First-principles data

PBEsol predicts that the band of the antisymmetric Si-O stretch of O bonded to Ru and two Si (one mode per cell) at the reacting site after the step O-Ru(C5H5)* + H2O → O-Ru(OH)* + CpH (earlier: RuCp2 binds at O-H and loses Cp as CpH) on Q³ α-cristobalite SiO$_{2}$(101) surface (4.9 SiOH nm⁻²) (1.6 nm² cell) (remark: not checked against measurements; the product may have lower forms) has an integrated IR absorption intensity per cell, polarised along the surface normal of 2.7 km/mol.